formula  case  functional  remark  free-surface segregation energy from an interstitial site in bulk CuAl<sub>2</sub> (negative if bound), solute on the CuAl<sub>2</sub> fracture surface [eV]
interstitial B at the metastable form of the coincidence interface of Al-terminated θ-CuAl2(001) with N-terminated WC-type TaN(0001)  one solute atom per 1.08 nm², matched at 3:15 surface cells, rotated by 15°, TaN strained by 0.1% and -3.7%  DFT-r2SCAN  not checked against measurements; an idealized interface, with no sites tried inside the TaN; the clean interface may be only metastable; a lower structure may exist; the fracture surfaces are metastable; the conductor would break within itself first  -0.69